Simulation summary

Task: estimate the PET-OMat-S (machine-learned potential) result for the hafnium zirconium nickel silicide HfZrNi2Si4 [Pm, No. 6] (under biaxial strain of -3% in the (001) plane).
Answer: volume 14.1 Å3/atom